First-principles data

With HSE06 + spin-orbit coupling, we obtain for monoclinic RuFeTe4 [P2/m, #10] a undoped carriers of each sign (600 K) of 7.4e+15 per cm³ and a undoped carriers of each sign (900 K) of 3.8e+17 per cm³.
Calculations on cubic Pd3SrO4 [Pm-3n, #223] with HSE06 + spin-orbit coupling yield a undoped carriers of each sign (300 K) of 1.6e+17 per cm³, a undoped carriers of each sign (600 K) of 5.7e+18 per cm³ and a undoped carriers of each sign (900 K) of 2.5e+19 per cm³.
With r2SCAN + spin-orbit coupling, we obtain for orthorhombic BeZnTe2 [Pmn2_1, #31] a undoped carriers of each sign (900 K) of 2e+14 per cm³.
Calculations on triclinic Ge7Si25 [P1, #1] with r2SCAN + spin-orbit coupling (remark: The undoped crystal's own electrons and holes change the coefficient by 10 μV/K or more up to 10¹⁸ per cm³ at 600 K and up to 10¹⁹ at 900 K, and the second set's often at heavier doping and lower temperature too. Those values hang on the gap, and on giving electrons and holes the same relaxation time. r2SCAN usually makes a gap too narrow. HSE06 gives these bands a gap of 1.03 eV) yield a undoped carriers of each sign (300 K) of 3.6e+13 per cm³.
Calculations on tetragonal Cu2La2O2TeSe [P4mm, #99] with HSE06 + spin-orbit coupling yield a undoped carriers of each sign (900 K) of 9.2e+13 per cm³.
With HSE06 + spin-orbit coupling, we obtain for rhombohedral ordered ZnTe0.25Se0.75 [R3m, #160] a undoped carriers of each sign (600 K) of 7.1e+13 per cm³.
With HSE06 + spin-orbit coupling, we obtain for stannite CZTSe a undoped carriers of each sign (300 K) of 5.3e+13 per cm³ and a undoped carriers of each sign (600 K) of 4.8e+16 per cm³.
Calculations on tetragonal CuPS3 [P4_2/mnm, #136] with r2SCAN + spin-orbit coupling (remark: The undoped crystal's own electrons and holes change the coefficient by 10 μV/K or more up to 10¹⁸ per cm³ at 900 K, and the second set's often at heavier doping and lower temperature too. Those values hang on the gap, and on giving electrons and holes the same relaxation time. r2SCAN usually makes a gap too narrow) yield a undoped carriers of each sign (600 K) of 9.4e+14 per cm³.
Calculations on tetragonal bismuth tungstate [P4_2/mnm, #136] with HSE06 + spin-orbit coupling yield a undoped carriers of each sign (900 K) of 3e+14 per cm³.
With r2SCAN + spin-orbit coupling, we obtain for triclinic arsenic selenide [P-1, #2] a undoped carriers of each sign (600 K) of 1.3e+14 per cm³.
Calculations on cubic TlSm3C [Pm-3m, #221] with HSE06 hybrid DFT yield a undoped carriers of each sign (300 K) of 5.8e+19 per cm³.
With HSE06 + spin-orbit coupling, we obtain for trigonal Mo2WSe6 [P3m1, #156] a undoped carriers of each sign (600 K) of 3.2e+14 per cm³.
Calculations on tetragonal Zr2La2O5Se2 [I4/mmm, #139] with r2SCAN + spin-orbit coupling yield a undoped carriers of each sign (900 K) of 2.9e+14 per cm³.
With HSE06 + spin-orbit coupling, we obtain for orthorhombic SnGa2Se4 [Cccm, #66] a undoped carriers of each sign (900 K) of 5.4e+14 per cm³.
With r2SCAN + spin-orbit coupling, we obtain for tetragonal Ca2Ba2As2O [I4/mmm, #139] (remark: The undoped crystal's own electrons and holes change the coefficient by 10 μV/K or more up to 10¹⁸ per cm³ at 900 K, and the second set's often at heavier doping and lower temperature too. Those values hang on the gap, and on giving electrons and holes the same relaxation time. r2SCAN usually makes a gap too narrow. HSE06 gives these bands a gap of 0.97 eV) a undoped carriers of each sign (300 K) of 8.6e+12 per cm³.
With HSE06 + spin-orbit coupling, we obtain for monoclinic TiLa4O4Se4 [C2/m, #12] a undoped carriers of each sign (600 K) of 3.4e+14 per cm³.